r2SCAN + spin-orbit coupling run on GaSiTe (space group R-3m) (remark: The undoped crystal's own electrons and holes change the coefficient by 10 μV/K or more up to 10¹⁸ per cm³ at 900 K, and the second set's often at heavier doping and lower temperature too. Those values hang on the gap, and on giving electrons and holes the same relaxation time. r2SCAN usually makes a gap too narrow. HSE06 gives these bands a gap of 1.08 eV) finished: intrinsic carrier concentration ni at T = 600 K = 2.6e+16 cm^-3, intrinsic carrier concentration ni at T = 900 K = 6e+17 cm^-3
r2SCAN + spin-orbit coupling run on Bi4Ba8O17 (space group P1) (remark: The undoped crystal's own electrons and holes change the coefficient by 10 μV/K or more up to 10¹⁸ per cm³ at 900 K, and the second set's often at heavier doping and lower temperature too. Those values hang on the gap, and on giving electrons and holes the same relaxation time. r2SCAN usually makes a gap too narrow. HSE06 gives these bands a gap of 1.60 eV) finished: intrinsic carrier concentration ni at T = 600 K = 1.7e+15 cm^-3, intrinsic carrier concentration ni at T = 900 K = 1.1e+17 cm^-3
HSE06 + spin-orbit coupling run on Ag2BaSiTe3S (space group Cm) finished: intrinsic carrier concentration ni at T = 600 K = 9.7e+13 cm^-3, intrinsic carrier concentration ni at T = 900 K = 1.2e+16 cm^-3
r2SCAN + spin-orbit coupling run on AlMg14CuO16 (space group Pmmm) (remark: The undoped crystal's own electrons and holes change the coefficient by 10 μV/K or more up to 10¹⁸ per cm³ at 900 K, and the second set's often at heavier doping and lower temperature too. Those values hang on the gap, and on giving electrons and holes the same relaxation time. r2SCAN usually makes a gap too narrow. HSE06 gives these bands a gap of 2.64 eV) finished: intrinsic carrier concentration ni at T = 900 K = 7.1e+16 cm^-3
r2SCAN + spin-orbit coupling run on CuBi5S8 (space group C2) (remark: The undoped crystal's own electrons and holes change the coefficient by 10 μV/K or more up to 10²⁰ per cm³ at 300 K, up to 10²⁰ at 600 K and up to 10²¹ at 900 K, and the second set's often at heavier doping and lower temperature too. Those values, of which some even have their sign reversed, hang on the overlap, and on giving electrons and holes the same relaxation time. r2SCAN can close a real gap. HSE06 gives these bands a gap of 0.32 eV) finished: intrinsic carrier concentration ni at room temperature = 1.9e+19 cm^-3, intrinsic carrier concentration ni at T = 600 K = 5.1e+19 cm^-3, intrinsic carrier concentration ni at T = 900 K = 9.2e+19 cm^-3
r2SCAN + spin-orbit coupling run on Sc2CaSe4 (space group P2/m) (remark: The undoped crystal's own electrons and holes change the coefficient by 10 μV/K or more up to 10¹⁸ per cm³ at 900 K, and the second set's often at heavier doping and lower temperature too. Those values hang on the gap, and on giving electrons and holes the same relaxation time. r2SCAN usually makes a gap too narrow. HSE06 gives these bands a gap of 1.42 eV) finished: intrinsic carrier concentration ni at T = 600 K = 5.8e+15 cm^-3, intrinsic carrier concentration ni at T = 900 K = 2.6e+17 cm^-3
r2SCAN + spin-orbit coupling run on In5Sr3 (space group Cmcm) (remark: The undoped crystal's own electrons and holes change the coefficient by 10 μV/K or more up to 10²¹ per cm³ at 300 K, up to 10²¹ at 600 K and up to 10²¹ at 900 K, and the second set's often at heavier doping and lower temperature too. Those values hang on the overlap, and on giving electrons and holes the same relaxation time. r2SCAN can close a real gap. HSE06 gives these bands no gap) finished: intrinsic carrier concentration ni at room temperature = 2.2e+21 cm^-3, intrinsic carrier concentration ni at T = 600 K = 2.2e+21 cm^-3, intrinsic carrier concentration ni at T = 900 K = 2.2e+21 cm^-3
r2SCAN + spin-orbit coupling run on AgTlSe (space group Pnma) (remark: The undoped crystal's own electrons and holes change the coefficient by 10 μV/K or more up to 10¹⁸ per cm³ at 600 K and up to 10¹⁹ at 900 K, and the second set's often at heavier doping and lower temperature too. Those values, of which some even have their sign reversed, hang on the gap, and on giving electrons and holes the same relaxation time. r2SCAN usually makes a gap too narrow. HSE06 gives these bands a gap of 0.99 eV) finished: intrinsic carrier concentration ni at T = 600 K = 4.9e+16 cm^-3, intrinsic carrier concentration ni at T = 900 K = 1.3e+18 cm^-3
HSE06 + spin-orbit coupling run on CaPtSi (space group P213) finished: intrinsic carrier concentration ni at room temperature = 1.3e+21 cm^-3, intrinsic carrier concentration ni at T = 600 K = 1.3e+21 cm^-3, intrinsic carrier concentration ni at T = 900 K = 1.3e+21 cm^-3
HSE06 + spin-orbit coupling run on Al8SbAs7 (space group F-43m) finished: intrinsic carrier concentration ni at T = 900 K = 2.8e+15 cm^-3
r2SCAN + spin-orbit coupling run on CuCd2GaTe4 (space group I-42m) (remark: The undoped crystal's own electrons and holes change the coefficient by 10 μV/K or more up to 10¹⁹ per cm³ at 900 K, and the second set's often at heavier doping and lower temperature too. Those values hang on the gap, and on giving electrons and holes the same relaxation time. r2SCAN usually makes a gap too narrow. HSE06 gives these bands a gap of 1.09 eV) finished: intrinsic carrier concentration ni at T = 600 K = 2.7e+16 cm^-3, intrinsic carrier concentration ni at T = 900 K = 5e+17 cm^-3
HSE06 + spin-orbit coupling run on GeAs2Se4 (space group R-3m) finished: intrinsic carrier concentration ni at T = 600 K = 4.4e+16 cm^-3, intrinsic carrier concentration ni at T = 900 K = 1.2e+18 cm^-3
HSE06 + spin-orbit coupling run on L12 Al3Lu (space group Pm-3m) finished: intrinsic carrier concentration ni at room temperature = 5.8e+21 cm^-3, intrinsic carrier concentration ni at T = 600 K = 5.8e+21 cm^-3, intrinsic carrier concentration ni at T = 900 K = 5.8e+21 cm^-3
HSE06 + spin-orbit coupling run on sulvanite-type copper vanadium telluride (space group P-43m) finished: intrinsic carrier concentration ni at T = 600 K = 8.7e+15 cm^-3, intrinsic carrier concentration ni at T = 900 K = 4.9e+17 cm^-3
r2SCAN + spin-orbit coupling run on Zn2CdO3 (space group Cc) (remark: The undoped crystal's own electrons and holes change the coefficient by 10 μV/K or more up to 10¹⁸ per cm³ at 600 K and up to 10¹⁹ at 900 K, and the second set's often at heavier doping and lower temperature too. Those values, of which some even have their sign reversed, hang on the gap, and on giving electrons and holes the same relaxation time. r2SCAN usually makes a gap too narrow. HSE06 gives these bands a gap of 1.72 eV) finished: intrinsic carrier concentration ni at room temperature = 2.1e+14 cm^-3, intrinsic carrier concentration ni at T = 600 K = 1.7e+17 cm^-3, intrinsic carrier concentration ni at T = 900 K = 2.1e+18 cm^-3
HSE06 + spin-orbit coupling run on PbHgNa2 (space group F-43m) finished: intrinsic carrier concentration ni at room temperature = 3.5e+20 cm^-3, intrinsic carrier concentration ni at T = 600 K = 3.7e+20 cm^-3, intrinsic carrier concentration ni at T = 900 K = 4.2e+20 cm^-3